Cs2BeHfS4 [Fddd]
functional: r2SCAN+SOC
spin-orbit-induced spin splitting in the valence band: 0.00 meV
linear-in-k valence-band spin-splitting parameter: 0.00 eV Å
magnitude of the conduction-band spin splitting: 0.00 meV
linear spin-splitting coefficient of the conduction band: 0.00 eV Å

I4Li2Sr [C2/m, #12]
functional: r2SCAN+SOC
spin-orbit-induced spin splitting in the valence band: 0.00 meV
linear-in-k valence-band spin-splitting parameter: 0.00 eV Å
magnitude of the conduction-band spin splitting: 0.00 meV
linear spin-splitting coefficient of the conduction band: 0.00 eV Å

Br6LiNa2Sc [R3, #146]
functional: r2SCAN+SOC
spin-orbit-induced spin splitting in the valence band: 0.00 meV
magnitude of the conduction-band spin splitting: 0.00 meV

C8H14ClGaN6S2 [P-1, #2]
functional: r2SCAN+SOC
spin-orbit-induced spin splitting in the valence band: 0.00 meV
linear-in-k valence-band spin-splitting parameter: 0.00 eV Å
magnitude of the conduction-band spin splitting: 0.00 meV
linear spin-splitting coefficient of the conduction band: 0.00 eV Å

HgO8ThV2 [I-4m2, #119]
functional: r2SCAN+SOC
spin-orbit-induced spin splitting in the valence band: 50 meV
magnitude of the conduction-band spin splitting: 0.00 meV

CaGa2O4 [P21/c, #14]
functional: r2SCAN+SOC
spin-orbit-induced spin splitting in the valence band: 0.00 meV
linear-in-k valence-band spin-splitting parameter: 0.00 eV Å
magnitude of the conduction-band spin splitting: 0.00 meV
linear spin-splitting coefficient of the conduction band: 0.00 eV Å

CaC2O4 [C2/m]
functional: r2SCAN+SOC
spin-orbit-induced spin splitting in the valence band: 0.00 meV
linear-in-k valence-band spin-splitting parameter: 0.00 eV Å
magnitude of the conduction-band spin splitting: 0.00 meV
linear spin-splitting coefficient of the conduction band: 0.00 eV Å

S6Sb2ScTl3 [C2/m, #12]
functional: r2SCAN+SOC
spin-orbit-induced spin splitting in the valence band: 0.00 meV
linear-in-k valence-band spin-splitting parameter: 0.00 eV Å
magnitude of the conduction-band spin splitting: 0.00 meV
linear spin-splitting coefficient of the conduction band: 0.00 eV Å

LaAgMgTe3 [P21/m]
functional: r2SCAN+SOC
spin-orbit-induced spin splitting in the valence band: 0.00 meV
linear-in-k valence-band spin-splitting parameter: 0.00 eV Å
magnitude of the conduction-band spin splitting: 0.00 meV
linear spin-splitting coefficient of the conduction band: 0.00 eV Å

GeOS2Tl2 [P-1, #2]
functional: r2SCAN+SOC
spin-orbit-induced spin splitting in the valence band: 0.00 meV
linear-in-k valence-band spin-splitting parameter: 0.00 eV Å
magnitude of the conduction-band spin splitting: 0.00 meV
linear spin-splitting coefficient of the conduction band: 0.00 eV Å

Aurivillius-phase Bi2O9SrTa2 [Cmc21, #36]
functional: r2SCAN+SOC
spin-orbit-induced spin splitting in the valence band: 1 meV
magnitude of the conduction-band spin splitting: 6 meV
linear spin-splitting coefficient of the conduction band: 0.27 eV Å

C10H28Cl2N2O2S2 [P-1]
functional: r2SCAN+SOC
spin-orbit-induced spin splitting in the valence band: 0.00 meV
linear-in-k valence-band spin-splitting parameter: 0.00 eV Å
magnitude of the conduction-band spin splitting: 0.00 meV
linear spin-splitting coefficient of the conduction band: 0.00 eV Å

CuAuAl2O4 [P-6m2]
functional: r2SCAN+SOC
spin-orbit-induced spin splitting in the valence band: 0.00 meV
magnitude of the conduction-band spin splitting: 0.00 meV

ZnNiPt2O6 [Cmmm]
functional: r2SCAN+SOC
spin-orbit-induced spin splitting in the valence band: 0.00 meV
linear-in-k valence-band spin-splitting parameter: 0.00 eV Å
magnitude of the conduction-band spin splitting: 0.00 meV
linear spin-splitting coefficient of the conduction band: 0.00 eV Å

C11H9ClN4O4 [P-1, #2]
functional: r2SCAN+SOC
spin-orbit-induced spin splitting in the valence band: 0.00 meV
linear-in-k valence-band spin-splitting parameter: 0.00 eV Å
magnitude of the conduction-band spin splitting: 0.00 meV
linear spin-splitting coefficient of the conduction band: 0.00 eV Å

FrGaH4 [P42/nmc, #137]
functional: r2SCAN+SOC
spin-orbit-induced spin splitting in the valence band: 0.00 meV
linear-in-k valence-band spin-splitting parameter: 0.00 eV Å
magnitude of the conduction-band spin splitting: 0.00 meV
linear spin-splitting coefficient of the conduction band: 0.00 eV Å